First-principles data

r2SCAN meta-GGA run on a-InGaZnO4 (low density, 5.24 g/cc), 12 O atoms (those within 4 Å of the defect) at an O vacancy holding one H (charge +1; as H on metal; the missing O was bonded to 2 Ga and 2 Zn; nearest metals Ga at 1.8 Å, Ga at 1.9 Å, Zn at 2.6 Å, Zn at 3.3 Å and Zn at 3.6 Å) (remark: not checked against measurements; a learned potential made the glass; without the cell's charged background, about 0.2 eV higher per unit of positive charge) finished: initial-state contribution to the mean oxygen 1s binding-energy shift from the same atoms in the absence of the defect = 0.05 eV
HSE06 on r2SCAN geometries run on non-crystalline In–Ga–Zn oxide with [In]:[Ga]:[Zn] = 4:1:1, O atom (bonded to 2 In and 1 Ga; 2.68 Å from the defect) at an O vacancy holding two H (charge +2; as one H on metal and a hydroxyl; the missing O was bonded to 3 In and 1 Ga; nearest metals In at 2.2 Å, In at 2.2 Å, In at 2.3 Å, Ga at 2.4 Å and In at 3.1 Å) (remark: such values missed their lab check; a learned potential made the glass) finished: ¹⁷O C_Q = 5.50 MHz
HSE06 hybrid DFT run on monoclinic ZrO2 (P21/c), Ru migration by the interstitial mechanism, path: the lowest for long-range travel within one plane, charge +1 (remark: a rival form or path lies close; the supercell may bias an open shell's anisotropy; not checked against measurements) finished: slope of migration energy vs. tensile biaxial strain in the (001) plane = -66 meV/%, change in migration barrier per unit tensile strain, uniaxial stress along [100] = 92 meV/%
r2SCAN+rVV10 run on 2×1-reconstructed (100) face of silicon with one hydrogen atom chemisorbed on every dimer atom, band of the bend of CH bonded to two C and Ru (mixed with the skeletal bend at CH bonded to two C and Ru; the 6th highest in wavenumber of 6 such; 5 modes per cell) at the reacting site after the step Si-H* + RuCp2 → Si-Ru(C5H5)* + CpH, computational cell 1.2 nm² in area (remark: the product may have lower forms) finished: portion of the band attributable to the stated motion = 75 %
TASK on r2SCAN geometries run on Te-doped Si (Fd-3m, 9.2×10²⁰ cm⁻³, 1.85 at.% substitutional Te), periodic charge-neutral doping, pristine r2SCAN lattice constants, SOC not included (remark: the same calculation in HSE06 missed its lab check) finished: EF − EV = 1.290 eV
r2SCAN+rVV10 run on ClF3 on free-standing monolayer MoS2 with 1/16 of the top-layer S atoms removed, molecular adsorption, coverage 0.72 nm⁻² (remark: not checked against measurements; at best metastable, as a reacted form is lower in r2SCAN+rVV10) finished: binding energy to the surface (negative if bound) = -0.39 eV
ωB97X-D3(BJ) run on gaseous InCl(OH)⁺, singlet, cation of: chloro(hydroxo)indium finished: Hirshfeld charge on In = 1.11 e, Hirshfeld charge on Cl = -0.01 e, q_Hirshfeld(OH) = -0.10 e
B2GP-PLYP-D3(BJ)//ωB97X-D3(BJ) run on gas-phase dissociative electron attachment e⁻ + RhCp(CO)(PH3) → RhCp(CO)⁻ + PH3 (remark: not checked against measurements) finished: thermochemical onset at 0 K = 0.64 eV